Simulation summary

Ba2Mn3As2O2 (I-4m2) by DFT-r2SCAN => formation energy -1.65 eV per atom
NaAgO2 (C2/c) by DFT-PBEsol => formation energy -0.67 eV per atom
CaHgC4N4S4 (I-4) by DFT-HSE06 (remark: doubtful: it includes the strain energy of another functional's geometry) => formation energy -0.10 eV per atom
Al4BiAsSb2 (R3m) by DFT-HSE06 => formation energy -0.27 eV per atom
Zn4RhNi (I4/mmm) by PET-OMat-S (machine-learned potential) => formation energy -0.26 eV per atom
Li2Sr2PAs (P-6m2) by r2SCAN+D3(BJ) (remark: doubtful: it includes the strain energy of another functional's geometry) => formation energy -1.21 eV per atom
TaNb2Os3Rh6 (C2/m) by DFT-PBEsol => formation energy -0.39 eV per atom
Sr2ZnSi3 (Cm) by PET-OMat-S (machine-learned potential) => formation energy -0.29 eV per atom
SnPbSi2CGe3 (Cm) by DFT (LDA) (remark: doubtful: it includes the strain energy of another functional's geometry) => formation energy 0.37 eV per atom
K2Li2PbO4 (C2/m) by RPA@r2SCAN => formation energy -1.63 eV per atom
AgCuAl4 (P4/mmm) by DFT-HSE06 => formation energy -0.08 eV per atom
InSbS4 (C2/m) by rVV10 (remark: doubtful: it includes the strain energy of another functional's geometry) => formation energy -0.33 eV per atom